{"formula": "InGaZnO4 in the amorphous phase", "case": "Zn atom (with a share of the trapped electrons; neighbours O at 1.99, 2.02, 2.04 and 2.19 Å; nearest metal In at 2.73 Å; 2.15 Å from the defect) at an O vacancy (charge 0; the missing O was bonded to 2 In, 1 Ga and 1 Zn; nearest metals In at 2.1 Å, Zn at 2.2 Å, In at 2.3 Å, Ga at 2.4 Å and Zn at 3.3 Å)", "xc": "DFT-r2SCAN", "remark": "such values missed their lab check; a learned potential made the glass", "nuclear quadrupole coupling constant C_Q of ⁶⁷Zn [MHz]": 8.9, "EFG tensor asymmetry": 0.32}